RuSbS [P21/c, no. 14]; r2SCAN; Fröhlich coupling constant α_h: 0.30; Fröhlich coupling constant α_e: 0.46
ordered In0.75Ga0.25N [Cm, no. 8]; r2SCAN; Fröhlich coupling constant α_h: 0.71; Fröhlich coupling constant α_e: 0.15
3R-molybdenum sulfide selenide [R3m, no. 160]; r2SCAN; Fröhlich coupling constant α_h: 0.027; Fröhlich coupling constant α_e: 0.024
FeSi2 [Cmce]; r2SCAN; Fröhlich coupling constant α_h: 0.18; Fröhlich coupling constant α_e: 0.81
Li2TaNbO6 [R3, no. 146]; r2SCAN; Fröhlich coupling constant α_h: 3.6; Fröhlich coupling constant α_e: 3.9
zircon-type lutetium orthovanadate; r2SCAN; Fröhlich coupling constant α_h: 5.6; Fröhlich coupling constant α_e: 2.8
BaGa2Se4 [Cccm]; r2SCAN; Fröhlich coupling constant α_h: 1.9; Fröhlich coupling constant α_e: 1.1
InAlSb2 [P-4m2]; r2SCAN; Fröhlich coupling constant α_h: 0.12; Fröhlich coupling constant α_e: 0.092
BaSi2O5 [Pnma]; r2SCAN; Fröhlich coupling constant α_h: 9.7; Fröhlich coupling constant α_e: 3.2
NiAs-type barium oxide [P63/mmc, no. 194]; r2SCAN; Fröhlich coupling constant α_h: 3.3; Fröhlich coupling constant α_e: 2.5
BaSbF5 [Pbcm, no. 57]; r2SCAN; Fröhlich coupling constant α_h: 8.1; Fröhlich coupling constant α_e: 4.2
magnesium peroxide (MgO2) [Pa-3, no. 205]; r2SCAN (remark: The zero-point shift is larger than 1.5 eV, far beyond any that we have tested, so it's doubtful); Fröhlich coupling constant α_h: 5.6; Fröhlich coupling constant α_e: 4.8
enargite-type copper thiophosphate; r2SCAN; Fröhlich coupling constant α_h: 0.24; Fröhlich coupling constant α_e: 0.24
2H-WSe2 [P63/mmc]; r2SCAN; Fröhlich coupling constant α_h: 0.017; Fröhlich coupling constant α_e: 0.013
wurtzite-derived beryllium silicon nitride; r2SCAN; Fröhlich coupling constant α_h: 1.8; Fröhlich coupling constant α_e: 0.85
Cu2AlBS4 [I-4, no. 82]; r2SCAN; Fröhlich coupling constant α_h: 0.54; Fröhlich coupling constant α_e: 0.33